Computed values

Calculations on CuAu-ordered Ga₂SbAs [P4̄m2] with PBEsol yield an atomic volume of 25.5 A^3/atom. With bond-order (force field), we obtain for ZnCdTe₂ [Pm] an atomic volume of 30.6 A^3/atom.